PET-OMat-S (machine-learned potential) predicts that CaAlNbIr2 [I-4m2] has a cell volume per atom of 19.6 Å³/atom.
DFT-PBEsol gives orthorhombic W₂Mo₄RuIr intermetallic [#47] a cell volume per atom of 15.1 Å³/atom.